Simulation summary

crystal; symmetry; functional; lattice parameter a [Å]; unit-cell parameter c [Å]
hexagonal Mg3Ir2RhIn3; P-62m, #189; DFT-r2SCAN; 7.657; 3.142